First-principles data

At the r2SCAN+rVV10 level, one Cl2 molecule in compacted SiO₂ glass (at one cell's lowest site, centred 2.48 Å from the nearest atom of the undisturbed glass, closest contact Cl to O 2.61 Å) (remark: not checked against measurements; the glass is a bond-switching model; for the intact gas, which may also react with the glass) shows an E_sol (vs. free gas, < 0 if bound) of 0.30 eV and a ΔZPE of dissolution of 0.04 eV.

At the scalar-relativistic MP2 level, the scandium–technetium neutral-atom pair in isolation (lowest electronic state found, head-on collision, by centre-of-mass energy) (remark: not checked against measurements; far from CCSD(T), as second order isn't enough) shows a closest-approach distance at 1 eV of 1.511 Å, a closest-approach distance at 3 eV of 1.469 Å, a closest-approach distance at 10 eV of 1.371 Å and a closest-approach distance at 30 eV of 1.221 Å.

At the ωB97M-V/SMD//B3LYP-D4 with 12 explicit outer waters and a learned potential's vibrations level, the aqueous conversion of [VOCl2(OH)(H2O)]⁻ (trigonal bipyramidal, doublet) to [VOCl2(OH)(H2O)2]⁻ (octahedral, doublet) (balanced by liquid water) (remark: not checked against measurements; unsure by about 10 kJ/mol) shows a standard ΔG at 25 °C of 5.0 kJ/mol.

At the r2SCAN level, interstitial N at the metastable form of the coincidence interface of Si-terminated NiSi2(111) with O-terminated α-quartz SiO2(0001) (one solute atom per 0.88 nm², matched at 7:4 surface cells, rotated by 19.1°, SiO2 strained by 2.4% and 2.4%) (remark: this method missed its lab check; an idealized interface, with no sites tried inside the SiO2; the partner has distorted; the clean interface may be only metastable; the fracture surfaces are metastable; the conductor would break within itself first; the bare oxygen-rich face may have a lower form) shows a Rice-Wang strengthening energy per solute atom (positive = strengthening, negative = embrittling), solute remaining on the NiSi₂ surface of -0.19 eV and a change in work of separation per unit area, solute on the NiSi₂ fracture surface of -0.03 J m-2.

According to ωB97X-D3(BJ), gaseous MoO2(C2H5)Br has a dipole moment μ of 2.93 D.

According to RPBE-D3//r2SCAN+rVV10, clean alpha-phase Al₂O₃(0001) substrate after CF₃COOH adsorption (coverage 0.73 per nm², reacted: split into C2O2F3 (on Al) and H (on O), 1 O-H bond opened) (remark: not checked against measurements; other products may be lower) has a reactive adsorption energy relative to the gas-phase molecule (negative = exothermic) of -2.19 eV.

At the HSE06 on r2SCAN geometries level, an O atom (bonded to 2 Ga and 1 Zn at 1.85 to 2.22 Å) in low-density non-crystalline InGaZnO₄ (mass density 4.75 g/cm³) (defect-free, quenched sample 5) (remark: such values missed their lab check; a learned potential made the glass) shows a ¹⁷O C_Q of 6.22 MHz.

At the rev-vdW-DF2//r2SCAN+rVV10 level, the removal of one surface atom as TiF4(g) on TiN(111), with a full layer of O in the places of the next N, after adsorbing 19.4 F per nm² (0.93 nm² cell) (remark: not checked against measurements; a rebuilt layer, which a real surface needn't reach; an upper bound) shows an E_removal (easiest site found, any ligands from the surface) of 1.08 eV.

At the harmonic transition-state theory on r2SCAN+rVV10//rev-vdW-DF2 level, CH₂CH* dissociation to CH₂C* + H* on Si-terminated PtSi(011) (cell axes ordered b < a < c) (remark: the same calculation in rev-vdW-DF2 missed its lab check on barriers; the surface itself rearranges) shows a log10 of the reverse reaction rate per site in s⁻¹ at unit coverages and 300 °C of 1.8.

At the optB88-vdW//rev-vdW-DF2 level, the reaction H2O* → OH* + H* on Si-terminated tetragonal MoSi2(112) precovered with 7.3 O per nm² (1.24 nm² cell) (remark: the same calculation in rev-vdW-DF2 missed its lab check on clean surfaces' barriers; the surface itself rearranges; the layer rearranges into a lower form than its reference; the layer has a lower arrangement that the search missed; the barrier may be too high, as the path starts above the reactants' lowest state; counts from the reactant's rearranged layer; the top may be too high, as its layer is in a higher form than the reactant's; may include a further rebuilding of the surface) shows a reaction barrier measured from the adsorbed reactant of 0.77 eV and a reverse reaction barrier with respect to separately adsorbed products of 2.02 eV.

At the DD-PBE0 on HSE06 geometries level, chromium substituting for gallium (Cr(Ga)) in monoclinic gallium oxide (charge +1, spin 1, on the Ga site with 6 O at a mean 2.00 Å, about Cs symmetry, nucleus: Ga with 4 O at 1.83 to 1.86 Å, 3.33 Å from the atom with the most spin, mean of 2 alike) shows a C_Q(⁶⁹Ga) of 17.1 MHz and a N↑ − N↓ in the atom's Voronoi cell of 0.004 electrons.

At the r2SCAN+rVV10 level, the band of the Hf-O stretch of OH bonded to Hf and Zn (mixed with the skeletal bend at Zn bonded to C and two O; one mode per cell) at the reacting site after the step O-H* + ZnEt2 → O-ZnEt* + C2H6 on hydroxylated m-HfO₂(-111) surface (OH coverage: 2.3 nm⁻² terminal, 2.3 nm⁻² bridging) (1.3 nm² cell) (remark: not checked against measurements; the product may have lower forms) shows an IR intensity per cell with the field normal to the surface of 17 km/mol.